Within harmonic transition-state theory on RPBE//rev-vdW-DF2, the reaction AlCpCl* → Al(Cp)* + Cl* on Al/Ni-terminated NiAl(110) is found to have a log10 of the forward rate constant in s⁻¹ (200 °C) of 11.1, a log10 of the forward rate constant in s⁻¹ (300 °C) of 11.3, a log10 of the forward rate constant in s⁻¹ (400 °C) of 11.4 and a log10 of the backward rate constant in s⁻¹ (300 °C, per site at unit coverages) of 11.4.
dissociative electron attachment to gas-phase OF2 yielding OF⁻ + F was studied in PBE0-D3(BJ)//ωB97X-D3(BJ) (remark: not checked against measurements), where its thermochemical threshold energy at 0 K equals -0.45 eV.
The point defect C(O) in corundum-type Ga2O3 was studied in r2SCAN meta-GGA (remark: the spin is unsure), where its local moment on the C atom (charge -1, in its PAW sphere) equals 0.38 μB.
O-site vacancy in amorphous quaternary In–Ga–Zn–O, In:Ga:Zn = 2:3:1 (number of atoms: 174, sample index: 4, Fermi level: CBM, reference: ½O2) was studied in r2SCAN meta-GGA (remark: a learned potential made the glass; not checked against measurements; corrected for the glass's own relaxation), where its formation energy at the most stable site (charge +2) equals 2.00 eV.
Within r2SCAN+rVV10, a polar o-phase (Pca21) HfO2 (001) film with 12 layers of metal ions and vacuum on both sides (polar c axis, F⁻ adsorption on the positive face and F-for-O substitution on the negative face, 1 of each per 26 Å² surface cell) (remark: not checked against measurements) is found to have a mean bond length in cation layer 1 (counted from the polarization's positive face) of 2.059 Å, a mean bond length in cation layer 2 (counted from the polarization's positive face) of 2.139 Å, a mean bond length in cation layer 3 (counted from the polarization's positive face) of 2.132 Å, a mean bond length in cation layer 4 (counted from the polarization's positive face) of 2.132 Å, a mean bond length in cation layer 5 (counted from the polarization's positive face) of 2.131 Å and a mean bond length in cation layer 6 (counted from the polarization's positive face) of 2.131 Å.
W(CO)6 bound to hydroxylated monoclinic ZrO2(-111), areal density of bridging OH 4.5/nm² (coverage 0.75 × 10¹⁴ cm⁻², molecular state) was studied in RPBE-D3//r2SCAN+rVV10 (remark: not checked against measurements), where its adsorption energy (negative if bound) equals -0.53 eV.
Within LAK, cubic ScRh3C (space group Pm-3m) (r²SCAN geometry) (remark: its Fermi surface is small, so slight doping could change this greatly) is found to have a mean Fermi velocity of 3.59 ×10⁵ m/s.
Within r2SCAN meta-GGA, an O atom (bonded to 1 In and 2 Ga; 3.27 Å from the defect) at an O vacancy (charge +2; the missing O was bonded to 3 In and 1 Ga; nearest metals In at 2.4 Å, In at 2.4 Å, In at 2.7 Å, Ga at 3.0 Å and Ga at 3.5 Å) in amorphous oxide of In and Ga in the atomic ratio 3:1 (remark: not checked against measurements; a learned potential made the glass; includes a lasting rearrangement of the glass; without the cell's charged background, about 0.2 eV higher per unit of positive charge; with the core hole its sign may differ) is found to have an initial-state O 1s binding-energy shift (relative to its element's mean in the defect-free film) of -0.03 eV and an initial-state O 1s binding-energy shift (relative to the same atom without the defect) of -0.07 eV.
Within ωB97M-V/SMD//B3LYP-D4, the third transition state in the aqueous cleavage of the Si-Si bond of Si(BH3⁻)(SiH3)(OH)-SiH3 (a cluster model of silicon with boron) by OH⁻ (3 further explicit waters, etchant at 1 mol/L, associative path; at this point: H transfer) (remark: continuum solvation is poor at so high a charge) is found to have an intrinsic atomic orbital charge on the central Si of 1.18 e and an intrinsic atomic orbital charge on the leaving Si of 0.00 e.
Within PBE0-D3(BJ)/SMD//B3LYP-D4, the aqueous cleavage of the Si-O bond of SiH(SiH3)2-OH (a cluster model of silicon) by F⁻ (3 additional explicit H₂O, etchant at 1 mol L⁻¹, associative reaction path) (remark: this method missed its lab check; the change with temperature is unreliable) is found to have a log10 of the Eyring rate per bond in s⁻¹ (80 °C, 1 mol/L of etchant) of -1.3.
Within ωB97X-D3(BJ), gaseous Ge(NMe2)3 (name: tris(dimethylamido)germanium) is found to have a Hirshfeld charge on the Ge atom of 0.35 e, a Hirshfeld charge on each dimethylamido ligand of -0.12 e, a Hirshfeld spin population on the Ge atom of 0.52 and a Hirshfeld spin population on each dimethylamido ligand of 0.16.
an AbC AcB-stacked antiparallel heterobilayer of SnSe2 on HfSe2 (site order bottom to top, uppercase = anion, coherently strained layers) was studied in rev-vdW-DF2 (remark: not checked against measurements), where its calculated band gap equals 0.38 eV.
Within RPBE + dilute-defect thermodynamics, the point defect V(Zr) in hexagonal Zr4Al3 (space group P6/mmm) (Wyckoff multiplicity 2, site symmetry -6m2) (remark: the same calculation in r2SCAN missed its lab check on diffusion in compounds) is found to have an effective (Arrhenius) formation energy at 300 °C (stoichiometric crystal) of 3.47 eV, an effective (Arrhenius) formation energy at 300 °C (0.2 at.% excess Al) of 2.86 eV and an effective (Arrhenius) formation energy at 300 °C (0.2 at.% excess Zr) of 4.08 eV.
Within r2SCAN+rVV10, AlN(0001) with a mixed termination of 75% Al–NH2 and 25% Al–NH3, after Br replaces 9.0 × 10¹⁴ NH2 per cm² (A = 1.00 nm² per surface cell) (remark: a rebuilt layer, which a real surface needn't reach; from a provisional projection; the polar slab has an unscreened field) is found to have a mean Br-Al ICOHP (added Br bonded to 1 Al) of -6.07 eV and a mean Br-Al bond order ICOBI (added Br bonded to 1 Al) of 0.81.
The reaction HfCl4 → HfCl3* + Cl* at a full inhibitor layer of butanal (bound by butanal → C4H7O* + ½ H2; 5.9 per nm²) on clean Mo(110) surface (slab cell with a surface area of 1.54 nm²) was studied in r2SCAN+rVV10 (remark: includes a rearrangement of the surface), where its Bader charge of the reacting Mo atom at the transition state equals 0.04 e, its Bader charge of the reacting Hf atom at the transition state equals 2.47 e and its Bader charge of the reacting Cl atom at the transition state equals -0.70 e.
wurtzite GaN with Zn on 16.7% of the cation sites and Nb on 8.33% of the cation sites (stress-free, one quasi-random Ga36Zn8Nb4N48 cell) was studied in r2SCAN+rVV10 (remark: not checked against measurements), where its longitudinal sound speed along c at open circuit equals 7.58 km/s.
Within RPBE, C (space group Fd-3m) (under a constant hydrostatic pressure of 4 GPa, in tension along [100], other stresses relaxed, stress and strain counted from the hydrostatic state) is found to have a true tensile stress (at 30% tensile strain) of 195.9 GPa.
Within r2SCAN ΔSCF on r2SCAN+rVV10 geometries, a surface Ru atom (bonded to 6 Al and 4 Ru, and to Cl of the adsorbate; level with the adsorbate-free surface's top heavy atom; one of 3 alike) beside reacted SnCl4 (split into Cl2Sn (on Ru) and 2 × Cl (on Al and Ru)) on pristine RuAl(110) (1.00 nm⁻² coverage) (remark: its lab check passed, but had no case like this; other products may be lower) is found to have a core-level Ru 3d5/2 binding-energy shift (relative to the substrate's own line) of -0.03 eV, an initial-state part of the Ru 3d5/2 shift (relative to the substrate's own line) of 0.10 eV and a final-state (screening) part of the Ru 3d5/2 shift (relative to the substrate's own line) of -0.13 eV.
The point defect Ru(Ga) in alpha-GaN (lowest formation energy configuration for each q) was studied in DD-r2SCAN (remark: the spin is unsure; not checked against measurements), where its lowest principal value of the elastic dipole (positive if it expands the crystal) (charge -1, Fermi level at the valence band top) equals 8.5 eV, its middle principal value of the elastic dipole (positive if it expands the crystal) (charge -1, Fermi level at the valence band top) equals 8.5 eV and its highest principal value of the elastic dipole (positive if it expands the crystal) (charge -1, Fermi level at the valence band top) equals 12.0 eV.
A Cl atom (bonded to Ga; accepting an H bond from N; one of 3 alike) of intact adsorbed GaCl3 on β-Si3N4(0001) with 6.0 NH2 and 6.0 NH per nm² (coverage 0.67 per nm²) was studied in HSE06 ΔSCF on r2SCAN+rVV10 geometries (remark: its lab check passed, but had no case like this), where its core-level Cl 2p3/2 binding energy (from the vacuum level of the adsorbate-free surface, calibrated to one measured line) equals 203.04 eV.
Within r2SCAN on HSE06 geometries, Mg on Sn's site in rutile SnO2 (space group P42/mnm) (charge -1, spin 1/2, about Cs symmetry, nucleus: Sn with 6 O at 1.99 to 2.17 Å, 2.17 Å from the atom with the most spin) (remark: the isotropic part lacks core polarization) is found to have an isotropic ¹¹⁹Sn hyperfine coupling a of 124 MHz and an axial ¹¹⁹Sn hyperfine coupling b (A∥ = a + 2b) of 5.52 MHz.
F on O's site next to interstitial H in α-Al2O3 (space group R-3c) (charge -1, spin 1/2, about C1 symmetry, nucleus: Al with 6 O at 1.79 to 2.00 Å, 3.22 Å from the atom with the most spin) was studied in DD-PBE0 on HSE06 geometries (remark: this charge is never the stable one), where its quadrupole coupling eQVzz/h of ²⁷Al equals -6.58 MHz and its net spin on the atom (in its Voronoi cell) equals 0.009 electrons.
Within DFT-LDA, rutile TiO2 with 1 B_Ti and 1 H_i per 8-f.u. cell (lowest-energy configuration found, zero stress, space group P1) (remark: not checked against measurements) is found to have a calculated band gap of 2.13 eV.
Within HSE06 on r2SCAN+rVV10 geometries, polar o-phase Hf0.5Zr0.5O2 (Pca2_1) doped with Y on 6.25% of cation sites, with 1.56% of the O sites vacant for charge compensation and a further 3.12% vacant uncompensated (0 GPa, one Hf15Zr15Y2O61 quasirandom supercell, spatially uniform +P to −P switching, cross-plane oxygen motion through Pbcm) is found to have a calculated band gap (at the transition state) of 1.57 eV.
Within r2SCAN-D4//ωB97X-D3(BJ), the electron-induced loss of a singly charged chlorine cation from gas-phase CuCl(PH3) leaving neutral Cu(PH3) and 2 free electrons (remark: not checked against measurements) is found to have a thermochemical threshold energy at 0 K of 18.07 eV.
The reaction O-InMe2* + NH2 → O-InMe(CH2)* + NH3 (hydrogen abstraction by a radical; following O-H* + InMe3 → O-InMe2* + CH4; the grafted In is bonded to one O and one OH of the surface) on (101) face of α-cristobalite (SiO2) bearing 4.9 single silanols (≡Si–OH) per square nanometre (lateral cell size 1.63 nm²) was studied in transition-state theory on rev-vdW-DF2//r2SCAN+rVV10 (remark: not checked against measurements; depends by tenths of an eV on whether the radical is hydrogen-bonded; depends on whether the radical takes a hydrogen bond), where its log10 of the rate constant of crossing the barrier in s⁻¹ (from the adsorbed state, 300 °C) equals 10.7.
Within HSE06+D3(BJ)//r2SCAN+rVV10, an isolated Mn atom adsorbed on the basal plane of single-layer 1T-HfS2 (remark: the same calculation in r2SCAN+rVV10 missed its lab check on metal adatoms; the program warned about an electronic state; may depend on the cell and k-mesh) is found to have an adsorption energy from the free atom (negative if bound) of -1.946 eV.
Ta5As4 (space group I4/m) (r2SCAN structure) was studied in r2SCAN + SOC, where its product ρλ of resistivity and mean free path (constant mean free path, along a) equals 50.4 ×10⁻¹⁶ Ω m², its product ρλ of resistivity and mean free path (constant mean free path, along c) equals 24.3 ×10⁻¹⁶ Ω m² and its product ρλ of resistivity and mean free path (constant mean free path, from the conductivity's mean over directions) equals 37.1 ×10⁻¹⁶ Ω m².
Within ωB97M-V//ωB97X-D3(BJ), the dissociative (e,2e) reaction of gas-phase CoF yielding Co⁺ and atomic F (remark: not checked against measurements; a ground state's spin is unsure; spin-contaminated) is found to have a thermochemical threshold energy at 0 K of 12.12 eV.
Within r2SCAN+rVV10, HF adsorbed on chlorinated rutile TiO2(110) with 2.6 terminal and 2.6 bridging Cl per nm² (coverage 0.87 × 10¹⁴ cm⁻², molecular state) (remark: not checked against measurements; depends on the slab's thickness) is found to have an adsorption energy (negative if bound) of -1.00 eV.
Sn-alloyed polar Pca2₁ Hf0.5Zr0.5O2 with Sn on 18.8% of cation sites (unstressed, one Hf13Zr13Sn6O64 special quasi-random structure, single-domain, long axis labelled 1, positive 3 along the polarization relative to the fluorite parent phase) was studied in GGA-PBEsol (remark: not checked against measurements), where its elastic constant C44 equals 82 GPa, its elastic constant C55 equals 65 GPa and its elastic constant C66 equals 113 GPa.
the gas-phase dissociation GaCl3(CO) → GaCl2(CO) + Cl was studied in B2GP-PLYP-D3(BJ)//ωB97X-D3(BJ) (remark: not checked against measurements), where its bond dissociation energy at 0 K equals 4.26 eV.